First-principles data

[HSE06] Cl_O in amorphous Ga-Zn oxide (Ga:Zn = 5:1), at an O site originally bonded to Ga at 1.83 Å, Ga at 1.84 Å, Ga at 1.92 Å (remark: a learned potential made the glass; not checked against measurements; one site in one model): reaction energy E_r for occupying the vacant O site from ½Cl2 (charge state going from 0 to +1, electron chemical potential at the CBM, negative if downhill) = 0.40 eV, reaction energy E_r for occupying the vacant O site from ½Cl2 (charge state going from +2 to +1, electron chemical potential at the CBM, negative if downhill) = -2.12 eV
[HSE06 (relaxed in HSE06)] Cl_O in amorphous In-Zn oxide (In:Zn = 1:3), mean over sites (remark: a learned potential made the glass; not checked against measurements): reaction energy E_r for occupying the vacant O site from ½Cl2 (charge state going from 0 to +1, electron chemical potential at the CBM, negative if downhill) = -1.85 eV, reaction energy E_r for occupying the vacant O site from ½Cl2 (charge state going from +2 to +1, electron chemical potential at the CBM, negative if downhill) = -1.29 eV
[HSE06 (relaxed in HSE06)] substitutional F at the O site in a-InGaZnO with In:Ga:Zn = 1:2:1, at an O site originally bonded to Ga at 1.88 Å, Ga at 1.93 Å, Ga at 1.98 Å (remark: a learned potential made the glass; not checked against measurements; one site in one model): reaction energy E_r for occupying the vacant O site from ½F2 (charge state going from 0 to +1, electron chemical potential at the CBM, negative if downhill) = -4.74 eV, reaction energy E_r for occupying the vacant O site from ½F2 (charge state going from +2 to +1, electron chemical potential at the CBM, negative if downhill) = -4.31 eV
[r²SCAN] substitutional F at the O site in a-InGaZnO with In:Ga:Zn = 2:1:1, at an O site originally bonded to Ga at 1.87 Å, In at 2.05 Å, In at 2.14 Å (remark: a learned potential made the glass; not checked against measurements; one site in one model): reaction energy E_r for occupying the vacant O site from ½F2 (charge state going from 0 to +1, electron chemical potential at the CBM, negative if downhill) = -4.37 eV, reaction energy E_r for occupying the vacant O site from ½F2 (charge state going from +2 to +1, electron chemical potential at the CBM, negative if downhill) = -4.89 eV
[HSE06] substitutional Cl at the O site in a-InGaZnO with In:Ga:Zn = 5:1:6, at an O site originally bonded to Ga at 1.82 Å, In at 2.13 Å, In at 2.19 Å (remark: a learned potential made the glass; not checked against measurements; one site in one model): reaction energy E_r for occupying the vacant O site from ½Cl2 (charge state going from 0 to +1, electron chemical potential at the CBM, negative if downhill) = -2.07 eV, reaction energy E_r for occupying the vacant O site from ½Cl2 (charge state going from +2 to +1, electron chemical potential at the CBM, negative if downhill) = -1.10 eV
[HISS] N_O defect in amorphous Ga2O3, at an O site originally bonded to Ga at 1.81 Å, Ga at 1.89 Å, Ga at 1.90 Å (remark: a learned potential made the glass; not checked against measurements, and a related check on crystals missed; one site in one model): reaction energy E_r for occupying the vacant O site from ½N2 (charge state going from 0 to -1, electron chemical potential at the CBM, negative if downhill) = -1.02 eV, reaction energy E_r for occupying the vacant O site from ½N2 (charge state going from +2 to -1, electron chemical potential at the CBM, negative if downhill) = -4.89 eV
[r²SCAN] chlorine-on-oxygen substitutional defect in InGaZnO4 (amorphous, 270 K/ps cooling), at an O site originally bonded to Ga at 1.90 Å, Ga at 2.04 Å, In at 2.12 Å, In at 2.30 Å (remark: a learned potential made the glass; not checked against measurements; one site in one model; includes a lasting rearrangement of the glass): reaction energy E_r for occupying the vacant O site from ½Cl2 (charge state going from 0 to +1, electron chemical potential at the CBM, negative if downhill) = -1.96 eV, reaction energy E_r for occupying the vacant O site from ½Cl2 (charge state going from +2 to +1, electron chemical potential at the CBM, negative if downhill) = -0.56 eV
[r²SCAN] substitutional Cl at the O site in a-InGaZnO with In:Ga:Zn = 1:3:6, at an O site originally bonded to In at 2.12 Å, Zn at 2.15 Å, In at 2.29 Å, In at 2.41 Å (remark: a learned potential made the glass; not checked against measurements; one site in one model; includes a lasting rearrangement of the glass): reaction energy E_r for occupying the vacant O site from ½Cl2 (charge state going from 0 to +1, electron chemical potential at the CBM, negative if downhill) = -2.91 eV, reaction energy E_r for occupying the vacant O site from ½Cl2 (charge state going from +2 to +1, electron chemical potential at the CBM, negative if downhill) = -2.49 eV
[HSE06 (relaxed in HSE06)] N on O's site in amorphous In-Ga-Zn oxide (In:Ga:Zn = 1:3:2), at an O site originally bonded to Ga at 1.84 Å, Ga at 1.85 Å, Zn at 1.99 Å (remark: a learned potential made the glass; not checked against measurements, and a related check on crystals missed; one site in one model): reaction energy E_r for occupying the vacant O site from ½N2 (charge state going from 0 to -1, electron chemical potential at the CBM, negative if downhill) = -0.15 eV, reaction energy E_r for occupying the vacant O site from ½N2 (charge state going from +2 to -1, electron chemical potential at the CBM, negative if downhill) = -1.20 eV
[HSE06] substitutional Cl at the O site in a-InGaZnO with In:Ga:Zn = 2:3:1, at an O site originally bonded to Ga at 1.94 Å, Ga at 2.06 Å, In at 2.23 Å, In at 2.37 Å (remark: a learned potential made the glass; not checked against measurements; one site in one model): reaction energy E_r for occupying the vacant O site from ½Cl2 (charge state going from 0 to +1, electron chemical potential at the CBM, negative if downhill) = -1.82 eV, reaction energy E_r for occupying the vacant O site from ½Cl2 (charge state going from +2 to +1, electron chemical potential at the CBM, negative if downhill) = -1.77 eV
[HSE06 (relaxed in HSE06)] F on O's site in amorphous Ga-Zn oxide (Ga:Zn = 1:5), at an O site originally bonded to Zn at 1.88 Å, Zn at 1.90 Å, Ga at 1.98 Å (remark: a learned potential made the glass; not checked against measurements; one site in one model): reaction energy E_r for occupying the vacant O site from ½F2 (charge state going from 0 to +1, electron chemical potential at the CBM, negative if downhill) = -3.99 eV, reaction energy E_r for occupying the vacant O site from ½F2 (charge state going from +2 to +1, electron chemical potential at the CBM, negative if downhill) = -4.72 eV
[HISS] F on O's site in amorphous In-Ga-Zn oxide (In:Ga:Zn = 3:2:1), at an O site originally bonded to Ga at 2.00 Å, In at 2.15 Å, In at 2.17 Å, In at 2.23 Å (remark: a learned potential made the glass; not checked against measurements; one site in one model): reaction energy E_r for occupying the vacant O site from ½F2 (charge state going from 0 to +1, electron chemical potential at the CBM, negative if downhill) = -5.09 eV, reaction energy E_r for occupying the vacant O site from ½F2 (charge state going from +2 to +1, electron chemical potential at the CBM, negative if downhill) = -5.04 eV
[HSE06] substitutional Cl at the O site in a-InGaZnO with In:Ga:Zn = 1:4:1, at an O site originally bonded to Zn at 1.96 Å, Zn at 1.98 Å, Ga at 2.02 Å, In at 2.17 Å (remark: a learned potential made the glass; not checked against measurements; one site in one model): reaction energy E_r for occupying the vacant O site from ½Cl2 (charge state going from 0 to +1, electron chemical potential at the CBM, negative if downhill) = -1.35 eV, reaction energy E_r for occupying the vacant O site from ½Cl2 (charge state going from +2 to +1, electron chemical potential at the CBM, negative if downhill) = -1.70 eV
[HISS] N_O in amorphous Ga-Zn oxide (Ga:Zn = 1:1), at an O site originally bonded to Ga at 1.84 Å, Ga at 1.86 Å, Zn at 1.94 Å (remark: a learned potential made the glass; not checked against measurements, and a related check on crystals missed; one site in one model): reaction energy E_r for occupying the vacant O site from ½N2 (charge state going from 0 to -1, electron chemical potential at the CBM, negative if downhill) = -0.36 eV, reaction energy E_r for occupying the vacant O site from ½N2 (charge state going from +2 to -1, electron chemical potential at the CBM, negative if downhill) = -2.13 eV
[HISS] Cl_O in amorphous In-Zn oxide (In:Zn = 2:1), at an O site originally bonded to In at 2.13 Å, In at 2.17 Å, In at 2.18 Å, In at 2.24 Å (remark: a learned potential made the glass; not checked against measurements; one site in one model): reaction energy E_r for occupying the vacant O site from ½Cl2 (charge state going from +2 to +1, electron chemical potential at the CBM, negative if downhill) = -0.73 eV
[r²SCAN] substitutional F at the O site in a-InGaZnO with In:Ga:Zn = 3:1:2, at an O site originally bonded to In at 2.09 Å, In at 2.10 Å, In at 2.15 Å (remark: a learned potential made the glass; not checked against measurements; one site in one model): reaction energy E_r for occupying the vacant O site from ½F2 (charge state going from 0 to +1, electron chemical potential at the CBM, negative if downhill) = -4.84 eV, reaction energy E_r for occupying the vacant O site from ½F2 (charge state going from +2 to +1, electron chemical potential at the CBM, negative if downhill) = -3.88 eV
[DD-PBE0] Cl on O's site in amorphous In-Ga oxide (In:Ga = 3:1), at an O site originally bonded to Ga at 1.97 Å, In at 2.12 Å, In at 2.19 Å, In at 2.32 Å (remark: a learned potential made the glass; not checked against measurements; one site in one model): reaction energy E_r for occupying the vacant O site from ½Cl2 (charge state going from +2 to +1, electron chemical potential at the CBM, negative if downhill) = -0.77 eV
[HSE06] Cl on O's site in amorphous In-Ga-Zn oxide (In:Ga:Zn = 10:1:1), at an O site originally bonded to Ga at 1.86 Å, Ga at 1.87 Å, Zn at 1.97 Å (remark: a learned potential made the glass; not checked against measurements; one site in one model; includes a lasting rearrangement of the glass): reaction energy E_r for occupying the vacant O site from ½Cl2 (charge state going from 0 to +1, electron chemical potential at the CBM, negative if downhill) = -2.98 eV, reaction energy E_r for occupying the vacant O site from ½Cl2 (charge state going from +2 to +1, electron chemical potential at the CBM, negative if downhill) = -1.08 eV
[HSE06] substitutional F at the O site in a-InGaZnO with In:Ga:Zn = 4:2:3, at an O site originally bonded to In at 2.09 Å, In at 2.19 Å, In at 2.24 Å, In at 2.28 Å (remark: a learned potential made the glass; not checked against measurements; one site in one model): reaction energy E_r for occupying the vacant O site from ½F2 (charge state going from +2 to +1, electron chemical potential at the CBM, negative if downhill) = -4.13 eV
[DD-PBE0] substitutional F at the O site in a-InGaZnO with In:Ga:Zn = 3:1:1, at an O site originally bonded to In at 2.03 Å, In at 2.06 Å, In at 2.09 Å (remark: a learned potential made the glass; not checked against measurements; one site in one model): reaction energy E_r for occupying the vacant O site from ½F2 (charge state going from 0 to +1, electron chemical potential at the CBM, negative if downhill) = -4.27 eV, reaction energy E_r for occupying the vacant O site from ½F2 (charge state going from +2 to +1, electron chemical potential at the CBM, negative if downhill) = -4.71 eV
[HSE06] substitutional Cl at the O site in a-InGaZnO with In:Ga:Zn = 2:1:2, at an O site originally bonded to Zn at 2.03 Å, Zn at 2.08 Å, In at 2.11 Å, In at 2.25 Å (remark: a learned potential made the glass; not checked against measurements; one site in one model; includes a lasting rearrangement of the glass): reaction energy E_r for occupying the vacant O site from ½Cl2 (charge state going from 0 to +1, electron chemical potential at the CBM, negative if downhill) = -2.85 eV, reaction energy E_r for occupying the vacant O site from ½Cl2 (charge state going from +2 to +1, electron chemical potential at the CBM, negative if downhill) = -2.20 eV
[r²SCAN] substitutional N at the O site in a-InGaZnO with In:Ga:Zn = 4:1:1, at an O site originally bonded to Zn at 2.02 Å, In at 2.16 Å, In at 2.16 Å, In at 2.39 Å (remark: a learned potential made the glass; not checked against measurements, and a related check on crystals missed; one site in one model): reaction energy E_r for occupying the vacant O site from ½N2 (charge state going from 0 to -1, electron chemical potential at the CBM, negative if downhill) = 0.71 eV, reaction energy E_r for occupying the vacant O site from ½N2 (charge state going from +2 to -1, electron chemical potential at the CBM, negative if downhill) = 1.40 eV
[DD-PBE0] N_O defect in amorphous In2O3, at an O site originally bonded to In at 2.15 Å, In at 2.17 Å, In at 2.20 Å, In at 2.33 Å (remark: a learned potential made the glass; not checked against measurements, and a related check on crystals missed; one site in one model): reaction energy E_r for occupying the vacant O site from ½N2 (charge state going from 0 to -1, electron chemical potential at the CBM, negative if downhill) = 0.64 eV, reaction energy E_r for occupying the vacant O site from ½N2 (charge state going from +2 to -1, electron chemical potential at the CBM, negative if downhill) = 0.58 eV
[HSE06 (relaxed in HSE06)] F_O in amorphous Ga-Zn oxide (Ga:Zn = 1:2), at an O site originally bonded to Zn at 1.90 Å, Zn at 1.92 Å, Zn at 1.95 Å, Zn at 2.04 Å (remark: a learned potential made the glass; not checked against measurements; one site in one model): reaction energy E_r for occupying the vacant O site from ½F2 (charge state going from 0 to +1, electron chemical potential at the CBM, negative if downhill) = -3.79 eV, reaction energy E_r for occupying the vacant O site from ½F2 (charge state going from +2 to +1, electron chemical potential at the CBM, negative if downhill) = -4.61 eV